Relaxed structures from a DFT study of the reaction SnCl4(g) → SnCl3* + Cl* (dissociative adsorption; SnCl3 goes to the Ge rest atom and Cl to the Ge adatom) at an adatom and the nearest rest atom (bare Ge and bare Ge) on clean Ge(111)-2×2 with adatoms

They can include metastable forms and reference structures, such as a clean host or a free molecule. Learned potentials proposed many of the starting structures, and made any amorphous part.

A slab (Cl4Ge99H12Sn), relaxed in r2SCAN+rVV10 with the first 36 atoms held:
116
Lattice="13.8573 0 0 6.9286 12.0007 0 0 0 32.5" pbc="T T F"
H 0 0 6
H 6.929 0 6
H 3.464 2 6
H 10.393 2 6
H 6.929 4 6
H 13.857 4 6
H 3.464 6 6
H 10.393 6 6
H 6.929 8.001 6
H 13.857 8.001 6
H 10.393 10.001 6
H 17.322 10.001 6
Ge 0 0 7.54
Ge 6.929 0 7.54
Ge 3.464 2 7.54
Ge 10.393 2 7.54
Ge 6.929 4 7.54
Ge 13.857 4 7.54
Ge 3.464 6 7.54
Ge 10.393 6 7.54
Ge 6.929 8.001 7.54
Ge 13.857 8.001 7.54
Ge 10.393 10.001 7.54
Ge 17.322 10.001 7.54
Ge 2.309 0 8.357
Ge 9.238 0 8.357
Ge 5.774 2 8.357
Ge 12.703 2 8.357
Ge 2.309 4 8.357
Ge 9.238 4 8.357
Ge 5.774 6 8.357
Ge 12.703 6 8.357
Ge 9.238 8.001 8.357
Ge 16.167 8.001 8.357
Ge 5.774 10.001 8.357
Ge 12.703 10.001 8.357
Ge 2.303 0.008 10.807
Ge 5.774 2 10.758
Ge 12.708 2.001 10.807
Ge 9.235 4.01 10.807
Ge 16.161 3.994 10.807
Ge 5.783 6.002 10.807
Ge 12.703 6 10.761
Ge 9.236 7.996 10.807
Ge 16.164 8.006 10.806
Ge 5.774 10 10.761
Ge 12.711 9.999 10.807
Ge 16.164 11.993 10.807
Ge 4.63 0.018 11.591
Ge 8.062 2 11.591
Ge 4.63 3.981 11.591
Ge 11.56 4.02 11.6
Ge 14.989 6 11.601
Ge 4.631 8.02 11.6
Ge 11.56 7.979 11.6
Ge 8.06 10 11.599
Ge 18.489 11.98 11.599
Ge 15.008 2 11.665
Ge 8.086 6.004 11.664
Ge 15.014 9.997 11.665
Ge 4.656 0.067 14.039
Ge 8.003 2.001 14.038
Ge 4.658 3.933 14.037
Ge 15.004 2.002 14.137
Ge 11.59 4.074 14.054
Ge 8.087 6.008 14.136
Ge 14.925 6.003 14.054
Ge 11.59 7.925 14.053
Ge 18.517 8.076 14.053
Ge 7.995 10 14.052
Ge 15.015 9.996 14.136
Ge 18.52 11.926 14.051
Ge 10.394 1.997 14.484
Ge 3.463 6.001 14.486
Ge 10.389 9.995 14.485
Ge 0.006 0.007 15.011
Ge 3.453 2 14.973
Ge 6.935 4.011 14.972
Ge 13.862 3.995 15.013
Ge 10.385 5.998 15.013
Ge 6.93 7.993 15.01
Ge 13.86 8.01 15.013
Ge 17.313 10.003 15.011
Ge 13.861 11.991 14.973
Ge 10.423 2.023 16.874
Ge 17.298 6.045 16.875
Ge 10.378 9.994 16.875
Ge 6.914 0.034 17.468
Ge 3.495 2.011 17.467
Ge 6.91 3.982 17.464
Ge 13.763 4.153 17.519
Ge 10.566 6.018 17.518
Ge 13.773 7.855 17.518
Ge 6.848 8.161 17.515
Ge 17.494 10.004 17.516
Ge 20.688 11.862 17.516
Ge 9.327 0.105 18.05
Ge 12.601 2.007 18.061
Ge 9.323 3.917 18.059
Ge 16.204 4.132 18.054
Ge 5.647 6.036 18.051
Ge 16.214 7.925 18.064
Ge 9.289 8.097 18.054
Ge 12.576 9.979 18.056
Ge 9.273 11.889 18.058
Ge 5.774 2.007 18.326
Ge 12.702 6.006 18.782
Ge 19.63 10.005 18.78
Ge 10.377 2.002 19.494
Ge 3.474 5.995 19.495
Ge 10.396 10.017 19.494
Cl 3.34 2.014 20.982
Sn 5.778 2.013 21.016
Cl 6.981 4.135 20.968
Cl 13.93 11.901 20.972
Cl 5.792 2.014 23.36
